{"compound": "alpha-Al2O3", "system": "Co(Al) center, total spin moment of 2 μB in the 0 charge state and 3 μB in the -1 charge state, with a metastable structure in the 0 charge state", "method": "HSE06", "remark": "a lower electronic state was found", "mass-weighted displacement ΔQ between the charge states (0/-1) [amu^½ Å]": 1.59, "largest displacement of an atom between the charge states (0/-1) [Å]": 0.15}
{"compound": "HF-adsorbed fluorinated m-HfO2(-111) (rearranged, with surface F, 6.1 HF/nm²)", "system": "A = 1.31 nm² per surface cell", "method": "r2SCAN+rVV10", "remark": "a rebuilt layer, which a real surface needn't reach", "number of broken back bonds in the cell": 14}
{"compound": "In-Zn-O in the amorphous phase (In:Zn at. ratio 2:1)", "system": "O atom (neighbours In at 2.01 Å (which has 5 O), In at 2.08 Å (5 O), In at 2.13 Å (6 O); 3.47 Å from the defect) at an O vacancy holding one H (charge +1; as H on metal; the missing O was bonded to 2 In and 1 Zn; nearest metals Zn at 1.8 Å, In at 2.1 Å, In at 2.6 Å, In at 3.7 Å and Zn at 3.8 Å)", "method": "HSE06 on r2SCAN geometries", "remark": "such values missed their lab check; a learned potential made the glass; includes a lasting rearrangement of the glass", "quadrupole coupling C_Q of ¹⁷O [MHz]": 5.10, "field-gradient asymmetry η": 0.86}
{"compound": "amorphous Al3O3N network", "system": "reaction Al-N + NH3 → Al-NH2 + H-N of one molecule with one Al-N bond, local environment of one typical 1.92 Å bond: 2 O and 2 N around the attacked Al, 4 Al around the leaving N, whose remaining bonds make 100°, 101° and 113° with that bond", "method": "PBE0-D3(BJ) on r2SCAN+rVV10 geometries", "remark": "barely checked against measurements; a learned potential made the glass; other bonds change too; probably about 0.2 eV too low, to judge by coupled cluster on molecules; the search is unsure in glasses with a metal; includes the molecule's move from another atom, where it may react more easily", "activation barrier (from the molecule's lowest state beside the bond) [eV]": 1.95}
{"compound": "a Ge dangling bond (backed by two Si and one Ge) near the interface of SiO2 on relaxed Si0.5Ge0.5(001)", "system": "1.4 Å into the Si0.5Ge0.5 from interface 1, total charge 0, reaction: Ge• + HF → Ge-F + H", "method": "LC-ωPBE", "remark": "one path at one site in one model; the released atom ends up bonded, not free; not checked against measurements", "energy of the initial state relative to the neutral dangling bond alone and HF in the gas [eV]": -0.05, "energy of the transition state relative to the neutral dangling bond alone and HF in the gas [eV]": 1.88, "energy of the final state relative to the neutral dangling bond alone and HF in the gas [eV]": 0.49}
{"compound": "amorphous Ga-Zn oxide (Ga:Zn = 1:2)", "system": "Ga atom (bonded to 4 O at 1.84 to 1.89 Å), defect-free, quenched sample 4", "method": "r2SCAN with semicore states", "remark": "such values missed their lab check; a learned potential made the glass; the sign means little, as η is near 1", "quadrupole coupling C_Q of ⁷¹Ga [MHz]": -13.6}
{"compound": "gas-phase FeCl2(CO)2 fragmentation yielding FeCl2(CO) and CO", "method": "CCSD(T)//ωB97X-D3(BJ)", "remark": "not checked against measurements", "bond dissociation energy at 0 K [eV]": 0.57}
{"compound": "bare RuO2(110)", "system": "ordered monolayer of the phosphonic acid C8H19O3P (R-PO(OH)2 → RPO3H* + H*, R = octyl, H* on a surface anion), 3.4 molecules per nm², 2 per cell", "method": "BEEF-vdW on rev-vdW-DF2 geometries", "remark": "this kind of calculation missed its lab check; r2SCAN+rVV10's magnetism here may be an artefact; such changes were mostly too negative; without spin, though the layer may be magnetic", "change in work function on coating [eV]": -0.23}
{"compound": "C", "space_group": "Fd-3m", "system": "Be(C)–Ge(C), charge -1, spin 1/2, about C3v symmetry, nucleus: C with 4 C at 1.53 to 1.56 Å, 3.77 Å from the atom with the most spin, mean of 3 alike", "method": "r2SCAN on HSE06 geometries", "net spin on the atom (in its Voronoi cell) [electrons]": 0.025}
{"compound": "uncoated NiAl(110) substrate", "system": "ordered monolayer of the phosphonic acid C6H7O3P (R-PO(OH)2 → RPO3* + H2, R = phenyl), 3.46 × 10¹⁴ molecules/cm², 2 per cell", "method": "rev-vdW-DF2", "remark": "this kind of calculation missed its lab check; such changes were mostly too negative; the molecules pull a cation off the surface, and may etch it", "change in work function on coating [eV]": -1.85}
{"compound": "the reaction Pt(MeCp)(CH3)2* → Pt(MeCp)(CH3)* + CH3* on Si-terminated PtSi(011) (axes b < a < c)", "method": "harmonic transition-state theory on RPBE//rev-vdW-DF2", "log10 of the forward rate constant in s⁻¹ (200 °C)": 6.5, "log10 of the forward rate constant in s⁻¹ (300 °C)": 7.5, "log10 of the forward rate constant in s⁻¹ (400 °C)": 8.3, "log10 of the backward rate constant in s⁻¹ (300 °C, per site at unit coverages)": -5.9}
{"compound": "supported Bi_3 cluster on a single layer of MoSe2", "system": "most stable structure located, not reacted with the substrate", "method": "r2SCAN+rVV10", "remark": "this method missed its lab check", "binding energy per atom against isolated adatoms (positive if bound) [eV]": 1.39, "energy to detach one atom as an isolated adatom [eV]": 2.15, "binding energy per atom against free atoms (positive if bound) [eV]": 1.72}
{"compound": "amorphous Ga-Zn oxide (Ga:Zn = 1:1)", "system": "O atom (bonded to 1 Ga and 2 Zn; 3.58 Å from the defect) at an O vacancy (charge 0; the missing O was bonded to 2 Ga and 1 Zn; nearest metals Ga at 1.7 Å, Zn at 1.9 Å, Ga at 2.9 Å, Ga at 3.0 Å and Ga at 3.6 Å)", "method": "r2SCAN", "remark": "not checked against measurements; a learned potential made the glass; includes a lasting rearrangement of the glass; with the core hole its sign may differ", "initial-state O 1s binding-energy shift (relative to its element's mean in the defect-free film) [eV]": -0.57, "initial-state O 1s binding-energy shift (relative to the same atom without the defect) [eV]": 0.04}
{"compound": "O vacancy with added 2 H near the interface of Al-doped HfO2/SiO2 on Si(001)", "system": "0.5 Å into the amorphous SiO2 from interface 2, the first interface of SiO2 with HfO2", "method": "HISS", "remark": "one site in one model; one charge is only metastable; the passivant doesn't stay bonded at the defect; the same calculation in HSE06 missed its lab check", "transition level above valence band of Si (+2/0) [eV]": -0.27}
{"compound": "RhCl(CO)2(ads) → RhCl(CO)(ads) + CO(ads) on RhAl(110) (Al/Rh termination, Al precoverage 15.8 nm⁻²)", "system": "lateral cell area: 1.01 nm²", "method": "harmonic transition-state theory on optB88-vdW//rev-vdW-DF2", "remark": "the same calculation in rev-vdW-DF2 missed its lab check on clean surfaces' barriers; the barrier may be far too high, as the path may not begin at the reactant's lowest pose; the saddle has no imaginary mode on a rigid slab; the surface itself rearranges; may be too fast, as any rise to the separated fragments isn't counted", "log10 of the reaction probability per collision from the gas (300 °C)": 0.0}
{"compound": "K-doped polar orthorhombic Hf0.5Zr0.5O2 (Pca2₁) with K on 6.25% of cation sites and charge-compensating vacancies on 4.69% of O sites", "system": "at zero stress, single quasirandom Hf15Zr15K2O61 supercell without domain walls, tensor axes: 1 long axis, 3 along P (P = 0 in fluorite)", "method": "r2SCAN", "remark": "not checked against measurements; a more distorted form of the stress-free polar phase is lower", "piezoelectric constant e33 [C/m²]": -0.98, "piezoelectric constant e31 [C/m²]": -1.40, "piezoelectric constant e32 [C/m²]": -1.63, "piezoelectric constant e15 [C/m²]": -0.25, "piezoelectric constant e24 [C/m²]": 0.47}
{"compound": "2H-WSe2", "space_group": "P63/mmc", "system": "O(Se)–Vac(W), 2H polytype, at the measured lattice, charge -3, Cs symmetry, local vibrational mode: the highest of 4", "method": "HSE06", "harmonic wavenumber [cm-1]": 619}
{"compound": "Si(111):H (one H per top Si atom) after exchange of 7.8 H per nm² for Cl", "system": "one impact of a neutral 25 eV Ar atom, perpendicular incidence, path 1.72 Å from Cl lying 2.1 Å above the top and 1.72 Å from Si lying at the top itself, slab temperature 0 K", "method": "r2SCAN molecular dynamics", "remark": "not checked against measurements; one trajectory, not a mean", "relaxed depth of the Ar that stays (below the host's highest atom, negative above it) [Å]": 1.5, "distance from the Ar that stays to the nearest Si atom (after relaxing) [Å]": 2.53, "number of the slab's bonds left broken (between the atoms that remain, after relaxing)": 0.00}
{"compound": "non-crystalline In–Ga–Zn oxide with [In]:[Ga]:[Zn] = 1:1:2", "system": "O atom (bonded to 3 In and 1 Ga; 3.61 Å from the defect) at interstitial H (charge -1; as H on metal; nearest metals Zn at 1.6 Å, Ga at 1.8 Å, Zn at 2.9 Å, Ga at 3.0 Å and Ga at 3.3 Å)", "method": "HSE06 on r2SCAN geometries", "remark": "such values missed their lab check; a learned potential made the glass; usually not the lowest form at this charge; includes a lasting rearrangement of the glass", "quadrupole coupling C_Q of ¹⁷O [MHz]": 2.05}
{"compound": "(OH + H)/Ge(100)-(2×1) (one pair on each dimer, every OH on the same side of the row)", "system": "etch step (*Ge)2(*GeH)Ge(OH) + HF(g) + HF(g) → (*Ge)(*GeH)GeF(OH) + *GeH + HF(g) (HF breaking the Ge-Ge back bond, with a second HF as the proton's relay), Ge site (starting bonds O 1.80, Ge 2.44, Ge 2.45, Ge 2.52 Å) whose 2.44 Å bond is broken, cell area 1.28 nm²", "method": "transition-state theory on rev-vdW-DF2//r2SCAN+rVV10", "remark": "r2SCAN+rVV10 missed its lab check on barriers; the relay never takes the proton", "log10 of the rate constant of crossing the barrier in s⁻¹ (from the adsorbed state, 25 °C)": -15.5, "log10 of the rate constant of crossing the barrier in s⁻¹ (from the adsorbed state, 250 °C)": -2.9, "log10 of the rate constant of crossing the barrier in s⁻¹ (from the adsorbed state, 600 °C)": 3.9}
{"compound": "O vacancy in the interfacial region between Al2O3 and the Ga-terminated GaAs(001) substrate", "system": "0.1 Å into the amorphous Al2O3 from interface 2, the lower cation-terminated (001) face of GaAs against Al2O3, at a site bonded to 1 Al + 2 Ga", "method": "HSE06", "remark": "one site in one model; one charge is only metastable; the glass itself may hold the carrier; this method missed its lab check", "transition level above valence band of GaAs (0/-1) [eV]": 1.54, "transition level below conduction band of GaAs (0/-1) [eV]": -0.29, "transition level above valence band of amorphous Al2O3 (0/-1) [eV]": 4.30, "transition level below conduction band of amorphous Al2O3 (0/-1) [eV]": 1.13, "transition level above valence band of GaAs (-1/-2) [eV]": 1.61, "transition level below conduction band of GaAs (-1/-2) [eV]": -0.36}
{"compound": "W adatom on Pd(100)", "method": "PBEsol", "remark": "the same calculation in r2SCAN+rVV10 missed its lab check on metal adatoms; the adatom is metastable, as it's lower once it enters or rearranges the surface", "adsorption energy from the free atom (negative if bound) [eV]": -7.767}
{"compound": "zinc blende GaN with Zn on 8.33% of the cation sites and Sn on 8.33% of the cation sites", "system": "stress-free, one quasi-random Ga40Zn4Sn4N48 cell", "method": "r2SCAN", "remark": "not checked against measurements", "energy relative to the wurtzite phase [meV per formula unit]": -0.6}
{"compound": "N diffusion into the Al-terminated RuAl(100) surface", "system": "most weakly bound atom of a 5.6 atoms/nm² N adlayer (4 per cell), the rest remaining adsorbed, from its most stable subsurface site within 2.15 Å of the surface to its most stable site at a depth of 2.15–4.3 Å", "method": "rev-vdW-DF2", "remark": "not checked against measurements; metastable, as a structure with another adatom moved lies lower; a lower minimum on the outer side makes the barrier from there higher; not the effective barrier, as the route passes a lower minimum that would trap the atom", "energy of the saddle point relative to the starting site (without zero-point energy) [eV]": 1.53}
{"compound": "reaction Al(CH3)2Cl* → Al(CH3)2* + Cl* on Al-terminated θ-CuAl2(001) precovered with 8.2 Cl per nm²", "system": "lateral cell area: 1.46 nm²", "method": "harmonic transition-state theory on r2SCAN+rVV10//rev-vdW-DF2", "remark": "the same calculation in rev-vdW-DF2 missed its lab check on clean surfaces' barriers; the surface itself rearranges; the layer rearranges into a higher form than its reference, and a lower one may exist; only an estimate, as no saddle converged; may be too fast, as any rise to the separated fragments isn't counted", "log10 of the forward rate constant in s⁻¹ (200 °C)": -5.9, "log10 of the forward rate constant in s⁻¹ (300 °C)": -3.1, "log10 of the forward rate constant in s⁻¹ (400 °C)": -1.1, "log10 of the reaction probability per collision from the gas (300 °C, if the layer doesn't block it)": -16.5}
{"compound": "GaN", "system": "Ca(Ga)–Cd(Ga), total spin moment of 1 μB in the -1 charge state and 0 μB in the -2 charge state, with a metastable structure in the -2 charge state", "method": "r2SCAN + one-dimensional multiphonon theory with HSE06 coupling", "remark": "the pair isn't bound at some charges; from an extrapolated curve; other routes probably dominate; such values missed their lab check badly, and real capture can be far faster", "direct multiphonon capture cross-section at 300 K (hole capture at charge -2) [cm²]": 7.4e-16}
{"compound": "amorphous In-Ga-Zn oxide (In:Ga:Zn = 2:1:3)", "system": "O atom (bonded to 1 Ga and 2 Zn; 3.70 Å from the defect) at an O vacancy holding one H (charge -1; as H on metal; the missing O was bonded to 1 In, 1 Ga and 1 Zn; nearest metals Zn at 1.7 Å, Ga at 1.7 Å, In at 2.3 Å, In at 2.8 Å and Zn at 3.2 Å)", "method": "HSE06 on r2SCAN geometries", "remark": "such values missed their lab check; a learned potential made the glass; it may ionize in a larger cell; metals trap two of the electrons, and in HSE06 such forms are almost never as stable as charge +1", "quadrupole coupling C_Q of ¹⁷O [MHz]": 5.20}
{"compound": "reaction ZrF2* + H* → ZrF* + HF* on Si-terminated ZrSi2(021) (axes c < a < b)", "method": "harmonic transition-state theory on optB88-vdW//rev-vdW-DF2", "remark": "the same calculation in rev-vdW-DF2 missed its lab check on barriers; the saddle is only one stage's, and another may be higher; DFT didn't follow the whole path", "log10 of the forward rate constant in s⁻¹ (200 °C, per site at unit coverages)": -9.1, "log10 of the forward rate constant in s⁻¹ (300 °C, per site at unit coverages)": -5.0, "log10 of the forward rate constant in s⁻¹ (400 °C, per site at unit coverages)": -2.1, "log10 of the backward rate constant in s⁻¹ (300 °C, per site at unit coverages)": 11.3}
{"compound": "Cu", "space_group": "Fm-3m", "system": "substitutional Ta-F pair (both on Cu sites), 108-atom host supercell", "method": "PBEsol on rescaled r2SCAN geometries", "remark": "not checked against measurements; the interaction reaches far, so further shells and periodic images may matter; only an order of magnitude, with no vibrational entropy", "log10 of the equilibrium pairing constant (the pairs' concentration over the product of the lone atoms', all per host atom, in dilute solution at 100 °C)": 7.8, "log10 of the equilibrium pairing constant (the pairs' concentration over the product of the lone atoms', all per host atom, in dilute solution at 400 °C)": 4.3}
{"compound": "NbSi2", "space_group": "P6222", "system": "interstitial Pd", "method": "RPBE on r2SCAN geometries", "remark": "not checked against measurements", "solution energy (against bulk Pd) [eV]": 2.60}
{"compound": "amorphous In-Ga-Zn oxide (In:Ga:Zn = 4:1:1)", "system": "In atom (bonded to 4 O; 3.28 Å from the defect) at an O vacancy with one H 3.6 Å away (charge -1; as H on metal; the missing O was bonded to 2 In, 1 Ga and 1 Zn; the metals nearest to the vacant site are Zn at 1.8 Å, In at 1.8 Å, Zn at 2.5 Å, In at 2.7 Å and In at 3.5 Å)", "method": "r2SCAN", "remark": "not checked against measurements; a learned potential made the glass; it may ionize in a larger cell; metals trap two of the electrons, and in HSE06 such forms are almost never as stable as charge +1; without the cell's charged background, about 0.2 eV higher per unit of positive charge; with the core hole its sign may differ", "initial-state In 1s binding-energy shift (relative to its element's mean in the defect-free film) [eV]": 0.36, "initial-state In 1s binding-energy shift (relative to the same atom without the defect) [eV]": -0.01}
{"compound": "SiH3Cl* → SiH3* + Cl* on Co/Si-terminated CoSi(100) with 4.3 preadsorbed PF3 per nm²", "system": "lateral cell area: 1.17 nm²", "method": "r2SCAN+rVV10//rev-vdW-DF2", "remark": "the same calculation in rev-vdW-DF2 missed its lab check on clean surfaces' barriers; it may split as it lands; the slab's lower magnetic state isn't used", "activation barrier from the adsorbed reactant [eV]": 0.71}